Formula, Symmetry, Functional, Result
CsNaHfBr6, "P-31c, no. 163", r²SCAN+rVV10, bromine electric field gradient (V_zz) 15.8 ×10²¹ V/m²; EFG asymmetry parameter η at the Br site 0.15; Br quadrupolar coupling constant C_Q (absolute value) 118 MHz; highest-frequency Br NQR line 59.2 MHz
Cs2Li2VTe4, C222, r²SCAN+rVV10, V-projected spin moment magnitude from a calculation with spin-orbit coupling 1.26 μ_B; net spin moment μ_S from a spin-orbit calculation 1.02 μB per formula unit
behoite (beryllium hydroxide), -, DFT (r2SCAN), average Be Bader charge 1.76 e; average O Bader charge -1.49 e; average H Bader charge 0.61 e
Tutton salt Rb2Mg(SeO4)2·6H2O, -, DFT (r2SCAN), electron density-of-states effective mass 0.62 m_0; N_c at 300 K 1.2e+19 cm^-3; energy separation to the next conduction band 0.54 eV; hole density-of-states effective mass 32 m_0; effective DOS N_v (T = 300 K) 4.6e+21 cm^-3; ΔE(VB1–VB2) 0.00 eV
MgZr2Al3, R-3m, DFT (r2SCAN), resistivity–mean free path product along the worst axis 27.0 ×10⁻¹⁶ Ω m²
VAl8, "I4/mmm, no. 139", DFT (r2SCAN), real part of the dielectric function at 633 nm -21; Im(ε) at 633 nm 43
Ce2YbPdPt2Sn3, "Amm2, no. 38", DFT (r2SCAN), Ce 5d PDOS at E_F (states/eV/Ce atom) 0.34; Ce 4f PDOS at E_F (states/eV/Ce atom) 1.93; Yb 5d PDOS at E_F (states/eV/Yb atom) 0.21; Yb 4f PDOS at E_F (states/eV/Yb atom) 3.45; Pd 4d PDOS at E_F (states/eV/Pd atom) 0.11; Pt 5d PDOS at E_F (states/eV/Pt atom) 0.12
C6H4BrNO3, P21/c, r²SCAN+rVV10, mean C Bader volume 10.6 Å³; mean H Bader volume 5.7 Å³; mean O Bader volume 15.8 Å³; mean N Bader volume 7.0 Å³; mean Br Bader volume 32.6 Å³
Mg2Ru5GeSi2, "P4/mbm, no. 127", DFT (r2SCAN), magnesium electric field gradient (V_zz) 0.98 ×10²¹ V/m²; EFG asymmetry parameter η at the Mg site 0.87; Mg quadrupolar coupling constant C_Q (absolute value) 4.72 MHz; highest-frequency Mg NQR line 1.28 MHz; germanium electric field gradient (V_zz) 6.97 ×10²¹ V/m²; EFG asymmetry parameter η at the Ge site 0.00
K2Cd2SnTe4, "C2/m, no. 12", r²SCAN+rVV10, m_e* at 3° from the ab-plane normal 1.2 m_0; electron effective mass perpendicular to that direction 0.25 m_0
ScZnSn, P63/mmc, DFT (r2SCAN), imaginary part of the interband dielectric function at 3 eV 16; imaginary part of the interband dielectric function at 5 eV 9.7
Rb2NiRh3F12, "R-3m, no. 166", r²SCAN+U, degree of transport spin polarisation -100 %
EuAuIn2, "Cmcm, no. 63", DFT (r2SCAN), Eu 5d electron count per atom (filled states) 1.7; occupied Eu 5d band center relative to the Fermi level -2.97 eV; Eu 4f electron count per atom (filled states) 6.9; occupied Eu 4f band center relative to the Fermi level -0.32 eV; Au 5d electron count per atom (filled states) 9.5; occupied Au 5d band center relative to the Fermi level -4.99 eV
Ti2NiZn, P4/mmm, DFT (r2SCAN), Ti 3d electron count per atom (filled states) 3.1; occupied Ti 3d band center relative to the Fermi level -1.81 eV; Ni 3d electron count per atom (filled states) 8.8; occupied Ni 3d band center relative to the Fermi level -2.53 eV; Zn 3d electron count per atom (filled states) 9.9; occupied Zn 3d band center relative to the Fermi level -7.41 eV
Ba2Co2F11, P32, r²SCAN+U, E(VB) − E(VB−1) in the spin channel of the valence-band maximum 0.00 eV; separation of the valence-band edges of the two spin channels 0.15 eV
Y3InTe6, "Cmc2_1, no. 36", r²SCAN+rVV10, slope of E_g versus pressure -27.6 meV/GPa; computed band-gap deformation potential dE_g/d ln V 1.22 eV; computed logarithmic volume derivative of the minimum direct bandgap 2.24 eV; modulus of hydrostatic compression 44.3 GPa